Calculated properties

Task: estimate the r2SCAN+DMFT at 600 K with a fixed double counting, paramagnetic, from the conductivity under 0.5 eV result for Co3FeGe (Cmcm).
Answer: plasma energy of the conductivity under 0.5 eV by DMFT 3.99 eV